Calculated properties

With DD-PBE0 on HSE06 geometries, we obtain for B on Si's site next to interstitial Cr in diamond cubic Si (Fd-3m) (charge 0, spin 5/2, about C3v symmetry, nucleus: Si with 4 Si at 2.34 to 2.36 Å, 4.81 Å from the atom with the most spin, mean of 3 alike) an atomic spin population (Voronoi partitioning) of 0.021 electrons.